DFT results

Formula; Symmetry; Case; Functional; Mean density of states in a window of roughly ±0.2 eV centred on EF [states/eV per atom]
titanium gallium nitride (Ti3GaN); P4/mbm, no. 127; (100) surface, film 8.5 angstroms in thickness; PBEsol; 1.037